According to rev-vdW-DF2, the band of the bend of OH bonded to Si (mixed with the rock of CH3 bonded to N; the higher in wavenumber of 2 such; one mode per cell) at the reacting site after the step O-HfCl3* + MeNH2 → O-HfCl2(NHMe)* + HCl (earlier: HfCl4 binds at O-H and loses Cl as HCl) on hydroxylated α-cristobalite SiO₂(101) (single silanols, 4.9 OH/nm²) (computational cell 1.6 nm² in area) (remark: such values missed their lab check in r2SCAN+rVV10; the product may have lower forms) has a harmonic frequency ω of 1129 1/cm.